Relaxed structures from a DFT study of the reaction O-SiH3* + MeOH → O-SiH2(OMe)* + H2 (co-reactant's ligand exchange; following O-H* + SiH3(NiPr2) → O-SiH3* + HNiPr2; the grafted Si is bonded to one O of the surface) on α-cristobalite SiO2(101) with 4.9 single silanols per nm²

They can include metastable forms, forms that only their symmetry keeps from distorting, and reference structures, such as a clean host or a free molecule. Many lattices were held, and may come from another functional. Learned potentials proposed many of the starting structures, and made any amorphous part.

A slab (1 C, 22 H, 65 O and 33 Si atoms), relaxed in r2SCAN+rVV10 with the first 40 atoms held:
121
Lattice="12.8567 0 0 -2.0524 12.6918 0 0 0 25" pbc="T T F"
H 7.08 2.814 6
H 3.353 5.987 6
H -0.375 9.16 6
H 8.755 12.333 6
H 1.73 0.184 6.474
H 10.859 3.357 6.474
H 7.132 6.53 6.474
H 3.405 9.703 6.474
O 5.86 1.102 7.332
O 2.133 4.275 7.332
O 11.262 7.448 7.332
O 7.535 10.621 7.332
Si 6.589 2.542 7.355
Si 2.862 5.715 7.355
Si -0.866 8.888 7.355
Si 8.264 12.061 7.355
Si 2.254 0.294 7.843
O 9.266 0.518 7.774
Si 11.383 3.467 7.843
O 5.539 3.691 7.774
Si 7.656 6.64 7.843
O 1.812 6.864 7.774
Si 3.929 9.813 7.843
O 10.942 10.037 7.774
O 0 2.816 7.898
O 9.129 5.989 7.898
O 5.402 9.162 7.898
O 1.675 12.335 7.898
Si 5.232 0.017 8.345
O 2.383 1.84 8.29
Si 1.505 3.19 8.345
O 11.512 5.013 8.29
Si 10.634 6.363 8.345
O 7.785 8.186 8.29
Si 6.907 9.536 8.345
O 4.058 11.358 8.29
O 7.806 2.577 8.414
O 4.078 5.75 8.414
O 0.351 8.923 8.414
O 9.48 12.096 8.414
Si 10.774 11.237 8.847
Si 9.108 1.72 8.851
O 10.411 2.674 8.867
Si 5.381 4.894 8.853
O 6.683 5.85 8.864
Si 1.65 8.063 8.853
O 2.951 9.023 8.865
O -0.775 12.19 8.871
O 1.527 3.837 9.818
O 10.693 7.024 9.812
O 6.96 10.195 9.812
O 5.18 0.604 9.86
O 1.476 7.453 10.34
O 10.511 10.655 10.328
O 8.924 1.151 10.35
O 5.23 4.326 10.361
O 9.328 5.291 11.204
O 5.505 8.532 11.201
O 0.247 2.125 11.338
Si 0.939 3.588 11.291
Si 10.05 6.738 11.256
Si 6.31 9.937 11.26
Si 4.661 0.426 11.386
O 1.799 11.728 11.543
O -0.139 4.736 11.648
O 8.986 7.895 11.608
O 5.31 11.146 11.617
O 3.679 1.654 11.792
Si 11.094 10.773 11.83
Si 9.489 1.333 11.857
Si 5.78 4.574 11.869
Si 1.996 7.656 11.863
O -0.293 10.119 11.87
O 10.968 0.697 12.001
O 7.243 3.933 12.092
O 3.477 7.044 12.069
O 5.911 6.145 12.214
O 2.104 9.217 12.24
O 9.623 2.891 12.262
Si 5.007 7.48 12.333
O -1.604 12.323 12.282
O 5.931 0.485 12.383
Si 12.504 1.03 12.36
O 2.146 3.708 12.352
Si 8.794 4.273 12.353
O 11.216 6.782 12.377
O 7.484 9.921 12.373
Si 1.173 10.525 12.435
Si 8.779 9.031 12.746
Si 3.461 2.888 12.822
Si -0.335 5.907 12.754
O 0.968 6.855 12.828
O 10.081 9.991 12.825
Si 5.155 12.266 12.782
O 8.497 0.55 12.856
O 4.751 3.845 12.878
O -0.135 1.691 13.846
O 9.014 4.973 13.812
O 5.173 8.169 13.801
O 1.073 10.88 13.988
H 9.925 4.952 14.143
O -0.719 5.247 14.197
H 6.074 8.191 14.155
O 8.417 8.325 14.168
H 4.815 10.612 14.244
O 4.977 11.562 14.228
H 8.752 7.431 14.31
O 3.183 2.422 14.359
H 2.34 1.966 14.488
H -0.191 4.498 14.493
H 4.555 0.097 14.61
H 12.505 1.133 14.599
Si 1.407 11.994 15.177
H 2.175 0.031 15.346
H 3.922 1.832 16.058
H 5.998 0.746 16.385
H 1.767 11.213 16.375
O 3.985 1.178 16.772
C 5.349 1.113 17.19
H 5.703 2.093 17.524
H 5.394 0.414 18.024

A slab (1 C, 22 H, 65 O and 33 Si atoms), relaxed in r2SCAN+rVV10 with the first 40 atoms held:
121
Lattice="12.8567 0 0 -2.0524 12.6918 0 0 0 25" pbc="T T F"
H 7.08 2.814 6
H 3.353 5.987 6
H -0.375 9.16 6
H 8.755 12.333 6
H 1.73 0.184 6.474
H 10.859 3.357 6.474
H 7.132 6.53 6.474
H 3.405 9.703 6.474
O 5.86 1.102 7.332
O 2.133 4.275 7.332
O 11.262 7.448 7.332
O 7.535 10.621 7.332
Si 6.589 2.542 7.355
Si 2.862 5.715 7.355
Si -0.866 8.888 7.355
Si 8.264 12.061 7.355
Si 2.254 0.294 7.843
O 9.266 0.518 7.774
Si 11.383 3.467 7.843
O 5.539 3.691 7.774
Si 7.656 6.64 7.843
O 1.812 6.864 7.774
Si 3.929 9.813 7.843
O 10.942 10.037 7.774
O 0 2.816 7.898
O 9.129 5.989 7.898
O 5.402 9.162 7.898
O 1.675 12.335 7.898
Si 5.232 0.017 8.345
O 2.383 1.84 8.29
Si 1.505 3.19 8.345
O 11.512 5.013 8.29
Si 10.634 6.363 8.345
O 7.785 8.186 8.29
Si 6.907 9.536 8.345
O 4.058 11.358 8.29
O 7.806 2.577 8.414
O 4.078 5.75 8.414
O 0.351 8.923 8.414
O 9.48 12.096 8.414
Si 10.775 11.237 8.849
Si 9.108 1.719 8.855
O 10.408 2.677 8.866
Si 5.379 4.893 8.856
O 6.681 5.849 8.865
Si 1.651 8.066 8.854
O 2.953 9.021 8.866
O -0.773 12.188 8.868
O 5.231 0.63 9.843
O 1.518 3.837 9.821
O 10.666 7.016 9.817
O 6.945 10.183 9.818
O 10.529 10.65 10.332
O 8.934 1.148 10.356
O 5.2 4.333 10.362
O 1.462 7.495 10.355
O 9.224 5.328 11.212
O 5.468 8.522 11.211
Si 4.602 0.416 11.316
O 0.124 2.143 11.262
Si 0.869 3.581 11.272
Si 9.99 6.754 11.251
Si 6.265 9.934 11.252
O 1.733 11.706 11.332
O -0.171 4.772 11.615
O 8.954 7.945 11.586
O 5.253 11.146 11.578
O 3.613 1.643 11.67
Si 9.423 1.357 11.89
Si 5.685 4.554 11.894
Si 1.936 7.696 11.892
Si 11.044 10.828 11.855
O -0.346 10.172 12.002
O 10.895 0.747 12.135
O 7.156 3.942 12.142
O 3.414 7.097 12.132
O -1.655 12.386 12.248
O 9.532 2.923 12.269
O 5.804 6.124 12.268
O 2.042 9.258 12.297
O 5.785 0.415 12.42
Si 12.45 1.091 12.387
O 2.044 3.645 12.378
Si 8.708 4.305 12.368
O 11.149 6.782 12.381
Si 4.957 7.494 12.362
O 7.418 9.938 12.387
Si 1.161 10.609 12.375
Si -0.393 5.913 12.745
Si 8.731 9.063 12.74
O 8.369 0.577 12.835
Si 3.359 2.793 12.79
O 0.891 6.894 12.833
O 10.01 10.05 12.83
Si 5.065 12.247 12.756
O 4.64 3.784 12.857
O 8.948 5.014 13.82
O 5.17 8.214 13.814
O -0.168 1.735 13.862
O 1.231 11.225 13.859
H 9.86 4.972 14.148
H 0.751 1.76 14.168
O 2.969 2.171 14.229
O -0.771 5.236 14.177
H 6.079 8.195 14.152
O 8.38 8.327 14.152
H 4.919 10.532 14.179
O 4.873 11.498 14.183
H 8.707 7.426 14.268
H -0.247 4.487 14.481
H 3.545 1.512 14.68
Si 1.675 11.451 15.398
O 4.351 0.279 15.496
H 6.011 1.454 15.761
H 1.562 3.721 15.758
H 2.69 10.475 15.841
H 1.041 3.981 16.225
H 0.451 11.38 16.221
C 5.472 0.67 16.296
H 4.095 12.518 16.451
H 5.123 1.058 17.256

A slab (1 C, 22 H, 65 O and 33 Si atoms), relaxed in r2SCAN+rVV10 with the first 40 atoms held:
121
Lattice="12.8567 0 0 -2.0524 12.6918 0 0 0 25" pbc="T T F"
H 7.08 2.814 6
H 3.353 5.987 6
H -0.375 9.16 6
H 8.755 12.333 6
H 1.73 0.184 6.474
H 10.859 3.357 6.474
H 7.132 6.53 6.474
H 3.405 9.703 6.474
O 5.86 1.102 7.332
O 2.133 4.275 7.332
O 11.262 7.448 7.332
O 7.535 10.621 7.332
Si 6.589 2.542 7.355
Si 2.862 5.715 7.355
Si -0.866 8.888 7.355
Si 8.264 12.061 7.355
Si 2.254 0.295 7.843
O 9.267 0.518 7.774
Si 11.383 3.467 7.843
O 5.539 3.691 7.774
Si 7.656 6.64 7.843
O 1.812 6.864 7.774
Si 3.929 9.813 7.843
O 10.941 10.037 7.774
O 0 2.816 7.898
O 9.129 5.989 7.898
O 5.402 9.162 7.898
O 1.675 12.335 7.898
Si 5.232 0.017 8.345
O 2.383 1.84 8.29
Si 1.505 3.19 8.345
O 11.512 5.013 8.29
Si 10.634 6.363 8.345
O 7.785 8.186 8.29
Si 6.907 9.536 8.345
O 4.058 11.358 8.29
O 7.806 2.577 8.414
O 4.078 5.75 8.414
O 0.351 8.923 8.414
O 9.481 12.096 8.414
Si 10.776 11.238 8.848
Si 9.109 1.72 8.854
O 10.409 2.678 8.865
Si 5.379 4.893 8.856
O 6.681 5.849 8.864
Si 1.651 8.065 8.854
O 2.953 9.022 8.867
O -0.772 12.187 8.869
O 5.232 0.632 9.837
O 1.532 3.836 9.82
O 10.668 7.011 9.82
O 6.929 10.182 9.823
O 10.523 10.662 10.335
O 8.944 1.147 10.357
O 5.2 4.329 10.361
O 1.457 7.494 10.354
O 0.149 2.12 11.243
O 9.221 5.32 11.209
O 5.475 8.508 11.221
Si 4.607 0.425 11.311
Si 0.883 3.566 11.268
Si 9.996 6.742 11.255
Si 6.267 9.92 11.265
O 1.773 11.697 11.357
O 3.605 1.642 11.646
O -0.17 4.747 11.603
O 8.962 7.934 11.593
O 5.25 11.123 11.624
Si 9.442 1.358 11.887
Si 5.68 4.541 11.896
Si 1.931 7.685 11.892
Si 11.048 10.823 11.854
O -0.338 10.172 11.981
O 10.916 0.757 12.136
O 7.155 3.929 12.14
O 3.41 7.085 12.121
O 9.536 2.923 12.275
O 5.798 6.108 12.278
O 2.035 9.245 12.305
O -1.646 12.375 12.279
O 5.816 0.464 12.388
Si 12.474 1.091 12.387
O 2.045 3.63 12.386
Si 8.704 4.301 12.367
O 11.154 6.758 12.385
Si 4.951 7.479 12.369
O 7.43 9.93 12.389
Si 1.166 10.604 12.384
Si -0.389 5.883 12.741
Si 8.741 9.052 12.747
Si 5.069 12.272 12.749
O 8.399 0.564 12.834
Si 3.358 2.771 12.794
O 0.889 6.872 12.828
O 10.021 10.039 12.83
O 4.641 3.763 12.856
O -0.131 1.768 13.846
O 8.938 5.013 13.818
O 5.15 8.197 13.822
O 1.238 11.226 13.872
H 0.782 1.737 14.174
O 2.993 2.107 14.216
H 9.846 4.966 14.156
O -0.753 5.174 14.163
H 6.052 8.175 14.174
O 8.392 8.323 14.16
O 4.797 11.603 14.211
H 8.72 7.423 14.284
H 4.824 10.64 14.27
H -0.342 4.323 14.353
H 3.661 1.509 14.651
H 6.369 2.021 14.771
H 3.238 12.631 14.952
H -0.666 10.109 15.155
Si 0.405 11.127 15.292
O 4.876 0.692 15.405
H -0.198 12.442 15.594
C 5.915 1.636 15.692
H 5.452 2.465 16.228
H 6.687 1.182 16.319
H 1.344 10.734 16.363

A slab (1 C, 22 H, 65 O and 33 Si atoms), relaxed in r2SCAN+rVV10 with the first 40 atoms held:
121
Lattice="12.8567 0 0 -2.0524 12.6918 0 0 0 25" pbc="T T F"
H 7.08 2.814 6
H 3.353 5.987 6
H -0.375 9.16 6
H 8.755 12.333 6
H 1.73 0.184 6.474
H 10.859 3.357 6.474
H 7.132 6.53 6.474
H 3.405 9.703 6.474
O 5.86 1.102 7.332
O 2.133 4.275 7.332
O 11.262 7.448 7.332
O 7.535 10.621 7.332
Si 6.589 2.542 7.355
Si 2.862 5.715 7.355
Si -0.866 8.888 7.355
Si 8.264 12.061 7.355
Si 2.254 0.295 7.843
O 9.267 0.518 7.774
Si 11.383 3.467 7.843
O 5.539 3.691 7.774
Si 7.656 6.64 7.843
O 1.812 6.864 7.774
Si 3.929 9.813 7.843
O 10.941 10.037 7.774
O 0 2.816 7.898
O 9.129 5.989 7.898
O 5.402 9.162 7.898
O 1.675 12.335 7.898
Si 5.232 0.017 8.345
O 2.383 1.84 8.29
Si 1.505 3.19 8.345
O 11.512 5.013 8.29
Si 10.634 6.363 8.345
O 7.785 8.186 8.29
Si 6.907 9.536 8.345
O 4.058 11.358 8.29
O 7.806 2.577 8.414
O 4.078 5.75 8.414
O 0.351 8.923 8.414
O 9.481 12.096 8.414
Si 10.776 11.238 8.847
Si 9.109 1.72 8.853
O 10.409 2.678 8.865
Si 5.379 4.893 8.855
O 6.681 5.849 8.865
Si 1.651 8.066 8.855
O 2.953 9.022 8.866
O -0.771 12.186 8.869
O 5.231 0.632 9.838
O 1.53 3.834 9.821
O 10.669 7.01 9.82
O 6.927 10.182 9.823
O 10.52 10.663 10.334
O 8.946 1.146 10.357
O 5.2 4.328 10.36
O 1.458 7.498 10.356
O 0.145 2.119 11.243
O 9.216 5.321 11.207
O 5.472 8.508 11.223
Si 4.604 0.423 11.309
Si 0.88 3.565 11.268
Si 9.993 6.742 11.254
Si 6.265 9.92 11.266
O 1.773 11.693 11.355
O 3.6 1.639 11.645
O -0.174 4.746 11.602
O 8.961 7.935 11.59
O 5.249 11.124 11.626
Si 9.442 1.359 11.887
Si 5.679 4.539 11.895
Si 1.928 7.685 11.895
Si 11.045 10.822 11.853
O -0.341 10.17 11.977
O 10.915 0.756 12.143
O 7.153 3.927 12.141
O 3.408 7.086 12.125
O 9.537 2.924 12.272
O 5.796 6.107 12.276
O 2.031 9.244 12.314
O -1.647 12.373 12.279
O 5.811 0.464 12.389
Si 12.473 1.09 12.389
O 2.041 3.627 12.387
Si 8.703 4.302 12.366
O 11.149 6.755 12.386
Si 4.95 7.478 12.37
O 7.429 9.929 12.389
Si 1.162 10.604 12.384
Si -0.392 5.88 12.741
Si 8.739 9.05 12.746
Si 5.067 12.275 12.749
O 8.395 0.569 12.834
Si 3.355 2.77 12.792
O 0.884 6.87 12.827
O 10.019 10.037 12.83
O 4.639 3.761 12.853
O -0.128 1.766 13.848
O 8.939 5.013 13.817
O 5.154 8.194 13.824
O 1.223 11.233 13.869
H 0.787 1.735 14.174
O 2.994 2.107 14.215
H 9.846 4.963 14.155
O -0.754 5.17 14.163
H 6.056 8.168 14.175
O 8.391 8.319 14.158
O 4.795 11.61 14.213
H 8.72 7.42 14.282
H 4.827 10.646 14.276
H -0.343 4.319 14.352
H 3.662 1.507 14.649
H 6.365 2.031 14.795
H 3.247 12.638 14.954
H -0.747 10.213 15.136
Si 0.378 11.168 15.284
O 4.871 0.692 15.407
H -0.152 12.513 15.593
C 5.894 1.65 15.709
H 5.413 2.478 16.228
H 6.656 1.208 16.356
H 1.287 10.714 16.357

A slab (1 C, 22 H, 65 O and 33 Si atoms), relaxed in r2SCAN+rVV10 with the first 40 atoms held:
121
Lattice="12.8567 0 0 -2.0524 12.6918 0 0 0 25" pbc="T T F"
H 7.08 2.814 6
H 3.353 5.987 6
H -0.375 9.16 6
H 8.755 12.333 6
H 1.73 0.184 6.474
H 10.859 3.357 6.474
H 7.132 6.53 6.474
H 3.405 9.703 6.474
O 5.86 1.102 7.332
O 2.133 4.275 7.332
O 11.262 7.448 7.332
O 7.535 10.621 7.332
Si 6.589 2.542 7.355
Si 2.862 5.715 7.355
Si -0.866 8.888 7.355
Si 8.264 12.061 7.355
Si 2.254 0.295 7.843
O 9.267 0.518 7.774
Si 11.383 3.467 7.843
O 5.539 3.691 7.774
Si 7.656 6.64 7.843
O 1.812 6.864 7.774
Si 3.929 9.813 7.843
O 10.941 10.037 7.774
O 0 2.816 7.898
O 9.129 5.989 7.898
O 5.402 9.162 7.898
O 1.675 12.335 7.898
Si 5.232 0.017 8.345
O 2.383 1.84 8.29
Si 1.505 3.19 8.345
O 11.512 5.013 8.29
Si 10.634 6.363 8.345
O 7.785 8.186 8.29
Si 6.907 9.536 8.345
O 4.058 11.358 8.29
O 7.806 2.577 8.414
O 4.078 5.75 8.414
O 0.351 8.923 8.414
O 9.481 12.096 8.414
Si 1.652 8.066 8.85
Si 10.778 11.24 8.845
Si 9.108 1.72 8.855
O 10.408 2.677 8.866
Si 5.375 4.893 8.852
O 6.682 5.843 8.866
O 2.955 9.022 8.866
O -0.771 12.188 8.869
O 5.253 0.642 9.832
O 1.518 3.841 9.819
O 10.679 6.983 9.834
O 6.947 10.163 9.834
O 5.144 4.335 10.35
O 1.462 7.488 10.344
O 10.543 10.655 10.332
O 8.94 1.148 10.359
O 5.547 8.429 11.217
Si 4.648 0.4 11.308
O 0.185 2.112 11.26
Si 0.91 3.562 11.286
O 9.257 5.291 11.262
Si 10.052 6.701 11.289
Si 6.311 9.855 11.28
O 1.829 11.665 11.323
O 9.013 7.895 11.633
O 3.633 1.593 11.673
O -0.145 4.727 11.666
O 5.278 11.034 11.666
Si -1.746 10.823 11.834
Si 9.463 1.321 11.886
Si 5.694 4.48 11.865
Si 1.978 7.668 11.868
O -0.281 10.158 11.947
O 7.165 3.828 11.967
O 3.452 7.034 12.05
O 10.945 0.718 12.081
O 9.539 2.874 12.326
O 5.845 6.036 12.308
Si 4.986 7.406 12.349
O 2.111 9.227 12.279
O -1.595 12.37 12.264
O 5.866 0.418 12.374
Si 12.491 1.071 12.381
O 2.104 3.615 12.366
Si 8.68 4.237 12.356
O 11.206 6.716 12.417
O 7.472 9.844 12.41
Si 1.228 10.577 12.354
O 8.448 0.489 12.832
Si 3.388 2.738 12.805
Si -0.311 5.878 12.804
O 0.942 6.898 12.829
Si 8.829 9.04 12.757
O 10.094 10.04 12.828
Si 5.105 12.216 12.758
O 4.693 3.703 12.862
O 5.125 8.133 13.808
O 1.293 11.2 13.843
O -0.195 1.714 13.86
O 8.821 4.847 13.854
H 8.591 5.771 14.004
H 0.71 1.814 14.195
O 3.009 2.095 14.231
H 5.981 8.058 14.245
O 8.592 8.316 14.206
O 4.825 11.574 14.233
O -0.424 5.261 14.291
H 4.796 10.611 14.283
H 11.922 4.454 14.408
H 3.669 1.49 14.661
H 6.387 2.014 14.733
H 9.287 8.413 14.863
H 3.291 12.617 14.962
H -0.587 10.078 15.156
Si 0.48 11.104 15.272
O 4.916 0.677 15.403
H -0.132 12.413 15.579
C 5.937 1.649 15.664
H 5.457 2.485 16.172
H 6.714 1.228 16.307
H 1.431 10.712 16.332

A slab (1 C, 22 H, 65 O and 33 Si atoms), relaxed in r2SCAN+rVV10 with the first 40 atoms held:
121
Lattice="12.8567 0 0 -2.0524 12.6918 0 0 0 25" pbc="T T F"
H 7.08 2.814 6
H 3.353 5.987 6
H -0.375 9.16 6
H 8.755 12.333 6
H 1.73 0.184 6.474
H 10.859 3.357 6.474
H 7.132 6.53 6.474
H 3.405 9.703 6.474
O 5.86 1.102 7.332
O 2.133 4.275 7.332
O 11.262 7.448 7.332
O 7.535 10.621 7.332
Si 6.589 2.542 7.355
Si 2.862 5.715 7.355
Si -0.866 8.888 7.355
Si 8.264 12.061 7.355
Si 2.254 0.294 7.843
O 9.266 0.518 7.774
Si 11.383 3.467 7.843
O 5.539 3.691 7.774
Si 7.656 6.64 7.843
O 1.812 6.864 7.774
Si 3.929 9.813 7.843
O 10.942 10.037 7.774
O 0 2.816 7.898
O 9.129 5.989 7.898
O 5.402 9.162 7.898
O 1.675 12.335 7.898
Si 5.232 0.017 8.345
O 2.383 1.84 8.29
Si 1.505 3.19 8.345
O 11.512 5.013 8.29
Si 10.634 6.363 8.345
O 7.785 8.186 8.29
Si 6.907 9.536 8.345
O 4.058 11.358 8.29
O 7.806 2.577 8.414
O 4.078 5.75 8.414
O 0.351 8.923 8.414
O 9.48 12.096 8.414
Si 10.776 11.238 8.848
Si 9.109 1.719 8.854
O 10.408 2.678 8.866
Si 5.379 4.893 8.856
O 6.681 5.849 8.865
Si 1.651 8.066 8.854
O 2.954 9.022 8.867
O -0.772 12.187 8.87
O 5.235 0.638 9.835
O 1.531 3.836 9.821
O 10.666 7.007 9.822
O 6.93 10.185 9.822
O 10.527 10.659 10.333
O 8.945 1.14 10.354
O 5.199 4.328 10.361
O 1.459 7.495 10.354
O 0.139 2.132 11.248
O 9.217 5.328 11.226
O 5.488 8.506 11.225
Si 4.609 0.429 11.307
Si 0.882 3.572 11.27
Si 9.997 6.747 11.262
Si 6.272 9.923 11.265
O 1.776 11.701 11.347
O 3.605 1.643 11.644
O -0.164 4.76 11.605
O 8.97 7.945 11.601
O 5.248 11.12 11.626
Si 9.445 1.354 11.883
Si 5.681 4.537 11.896
Si 1.938 7.689 11.889
Si 11.057 10.828 11.851
O -0.331 10.174 11.981
O 10.917 0.75 12.137
O 7.155 3.922 12.139
O 3.417 7.087 12.117
O 9.541 2.92 12.262
O 5.802 6.104 12.279
O 2.045 9.25 12.298
O -1.636 12.382 12.263
O 5.817 0.466 12.385
Si 12.474 1.091 12.386
O 2.044 3.63 12.389
Si 8.703 4.295 12.372
O 11.156 6.763 12.39
Si 4.958 7.477 12.369
O 7.437 9.942 12.387
Si 1.175 10.608 12.377
Si -0.382 5.893 12.744
Si 8.748 9.067 12.749
Si 5.07 12.274 12.747
O 8.4 0.565 12.833
Si 3.358 2.77 12.794
O 0.895 6.883 12.83
O 10.03 10.051 12.833
O 4.64 3.762 12.857
O 8.933 4.982 13.834
O 5.152 8.193 13.823
O -0.131 1.753 13.851
O 1.254 11.235 13.863
H 0.784 1.725 14.175
O 2.995 2.103 14.215
H 9.84 4.936 14.17
O -0.743 5.191 14.17
H 6.054 8.179 14.176
O 8.39 8.352 14.167
O 4.799 11.611 14.213
H 8.762 7.478 14.331
H 4.808 10.647 14.272
H -0.295 4.366 14.388
H 3.668 1.509 14.647
H 6.411 2.022 14.787
H 3.275 12.647 14.958
H -0.536 10.008 15.209
Si 0.499 11.066 15.319
O 4.898 0.706 15.402
C 5.921 1.662 15.7
H -0.137 12.348 15.686
H 5.436 2.505 16.192
H 1.507 10.683 16.33
H 6.669 1.232 16.37

A slab (18 H, 64 O and 33 Si atoms), relaxed in r2SCAN+rVV10 with the first 40 atoms held:
115
Lattice="12.8567 0 0 -2.0524 12.6918 0 0 0 25" pbc="T T F"
H 7.08 2.814 6
H 3.353 5.987 6
H -0.375 9.16 6
H 8.755 12.333 6
H 1.73 0.184 6.474
H 10.859 3.357 6.474
H 7.132 6.53 6.474
H 3.405 9.703 6.474
O 5.86 1.102 7.332
O 2.133 4.275 7.332
O 11.262 7.448 7.332
O 7.535 10.621 7.332
Si 6.589 2.542 7.355
Si 2.862 5.715 7.355
Si -0.866 8.888 7.355
Si 8.264 12.061 7.355
Si 2.254 0.294 7.843
O 9.266 0.518 7.774
Si 11.383 3.467 7.843
O 5.539 3.691 7.774
Si 7.656 6.64 7.843
O 1.812 6.864 7.774
Si 3.929 9.813 7.843
O 10.942 10.037 7.774
O 0 2.816 7.898
O 9.129 5.989 7.898
O 5.402 9.162 7.898
O 1.675 12.335 7.898
Si 5.232 0.017 8.345
O 2.383 1.84 8.29
Si 1.505 3.19 8.345
O 11.512 5.013 8.29
Si 10.634 6.363 8.345
O 7.785 8.186 8.29
Si 6.907 9.536 8.345
O 4.058 11.358 8.29
O 7.806 2.577 8.414
O 4.078 5.75 8.414
O 0.351 8.923 8.414
O 9.48 12.096 8.414
Si 9.105 1.72 8.85
Si 10.775 11.237 8.848
O 10.411 2.672 8.867
Si 5.38 4.893 8.854
O 6.682 5.849 8.865
Si 1.651 8.066 8.853
O 2.954 9.021 8.867
O -0.775 12.19 8.87
O 5.24 0.638 9.839
O 1.526 3.807 9.835
O 10.682 7.015 9.818
O 6.943 10.184 9.819
O 8.901 1.148 10.345
O 10.529 10.657 10.336
O 5.205 4.329 10.359
O 1.46 7.494 10.353
O 9.286 5.287 11.202
O 5.498 8.5 11.212
Si 4.618 0.4 11.312
O 0.142 2.136 11.329
Si 0.91 3.565 11.301
Si 10.022 6.728 11.254
Si 6.281 9.919 11.261
O 1.747 11.689 11.288
O -0.124 4.76 11.639
O 8.966 7.898 11.599
O 5.264 11.117 11.611
O 3.622 1.621 11.674
Si 9.41 1.329 11.87
Si 5.718 4.541 11.883
Si 1.956 7.696 11.883
Si 11.05 10.8 11.858
O 10.881 0.678 12.048
O -0.331 10.167 11.99
O 7.195 3.929 12.1
O 3.431 7.083 12.101
O 9.565 2.887 12.276
O 5.826 6.107 12.268
O 2.06 9.258 12.285
O -1.675 12.353 12.302
O 5.797 0.384 12.413
Si 12.415 1.051 12.372
O 2.085 3.611 12.405
Si 8.744 4.276 12.355
O 11.181 6.767 12.383
Si 4.972 7.474 12.358
O 7.451 9.915 12.379
Si 1.181 10.611 12.353
Si 8.745 9.023 12.746
O 8.378 0.562 12.838
Si 3.42 2.772 12.803
Si -0.356 5.912 12.756
O 0.919 6.899 12.839
O 10.035 10.001 12.835
Si 5.073 12.227 12.785
O 4.692 3.761 12.853
O -0.226 1.733 13.848
O 8.965 4.994 13.806
O 5.149 8.188 13.814
O 1.292 11.264 13.815
H 9.871 4.959 14.149
O -0.723 5.23 14.192
H 6.049 8.2 14.172
O 8.394 8.3 14.161
H 4.781 10.559 14.232
O 4.936 11.511 14.227
O 3.219 2.146 14.285
H 8.687 7.386 14.271
H 2.326 1.844 14.48
H -0.217 4.453 14.453
H 12.337 1.216 14.604
Si 0.828 11.54 15.354
H -0.362 12.433 15.353
H 0.448 10.261 15.999
H 1.932 12.186 16.088

A slab (1 C, 20 H, 65 O and 33 Si atoms), relaxed in r2SCAN+rVV10 with the first 40 atoms held:
119
Lattice="12.8567 0 0 -2.0524 12.6918 0 0 0 25" pbc="T T F"
H 7.08 2.814 6
H 3.353 5.987 6
H -0.375 9.16 6
H 8.755 12.333 6
H 1.73 0.184 6.474
H 10.859 3.357 6.474
H 7.132 6.53 6.474
H 3.405 9.703 6.474
O 5.86 1.102 7.332
O 2.133 4.275 7.332
O 11.262 7.448 7.332
O 7.535 10.621 7.332
Si 6.589 2.542 7.355
Si 2.862 5.715 7.355
Si -0.866 8.888 7.355
Si 8.264 12.061 7.355
Si 2.254 0.295 7.843
O 9.267 0.518 7.774
Si 11.383 3.467 7.843
O 5.539 3.691 7.774
Si 7.656 6.64 7.843
O 1.812 6.864 7.774
Si 3.929 9.813 7.843
O 10.941 10.037 7.774
O 0 2.816 7.898
O 9.129 5.989 7.898
O 5.402 9.162 7.898
O 1.675 12.335 7.898
Si 5.232 0.017 8.345
O 2.383 1.84 8.29
Si 1.505 3.19 8.345
O 11.512 5.013 8.29
Si 10.634 6.363 8.345
O 7.785 8.186 8.29
Si 6.907 9.536 8.345
O 4.058 11.358 8.29
O 7.806 2.577 8.414
O 4.078 5.75 8.414
O 0.351 8.923 8.414
O 9.481 12.096 8.414
Si 10.775 11.238 8.85
Si 9.109 1.72 8.854
O 10.409 2.677 8.864
Si 5.379 4.893 8.855
O 6.682 5.848 8.865
Si 1.651 8.065 8.854
O 2.954 9.022 8.867
O -0.772 12.186 8.868
O 5.226 0.622 9.847
O 1.531 3.846 9.813
O 10.67 7.012 9.819
O 6.943 10.179 9.82
O 10.523 10.665 10.338
O 8.94 1.153 10.358
O 5.193 4.331 10.361
O 1.458 7.493 10.354
O 0.142 2.128 11.227
O 9.211 5.331 11.209
O 5.459 8.522 11.213
Si 4.605 0.412 11.324
Si 0.874 3.575 11.255
Si 9.992 6.751 11.253
Si 6.262 9.931 11.254
O 1.74 11.699 11.355
O -0.183 4.753 11.589
O 8.963 7.948 11.587
O 5.256 11.148 11.58
O 3.612 1.636 11.675
Si 9.425 1.368 11.891
Si 5.673 4.551 11.895
Si 1.924 7.682 11.894
Si 11.036 10.836 11.862
O -0.355 10.178 11.997
O 10.903 0.771 12.142
O 7.146 3.939 12.14
O 3.406 7.092 12.132
O 9.526 2.934 12.276
O 5.795 6.121 12.268
O 2.023 9.243 12.306
O -1.661 12.391 12.272
O 5.794 0.417 12.422
Si 12.461 1.107 12.377
O 2.042 3.646 12.365
Si 8.694 4.313 12.367
O 11.147 6.762 12.386
Si 4.948 7.492 12.363
O 7.415 9.931 12.388
Si 1.152 10.599 12.385
Si -0.398 5.879 12.736
Si 8.73 9.06 12.744
O 8.378 0.58 12.834
Si 3.35 2.79 12.791
O 0.881 6.867 12.827
O 10.004 10.055 12.836
Si 5.073 12.25 12.757
O 4.63 3.781 12.86
O -0.139 1.805 13.829
O 8.927 5.03 13.817
O 5.164 8.212 13.814
O 1.206 11.2 13.877
H 0.784 1.815 14.131
O 2.936 2.168 14.224
H 9.836 4.987 14.152
O -0.756 5.155 14.152
H 6.071 8.188 14.154
O 8.379 8.318 14.152
H 4.933 10.539 14.187
O 4.89 11.504 14.186
H -0.397 4.271 14.297
H 8.692 7.41 14.257
H 3.492 1.488 14.669
Si 1.709 11.409 15.4
O 4.313 0.268 15.486
H 2.786 10.47 15.773
H 5.588 1.74 16.108
H 6.253 0.09 16.208
H 0.538 11.262 16.289
C 5.362 0.703 16.36
H 5.04 0.653 17.404
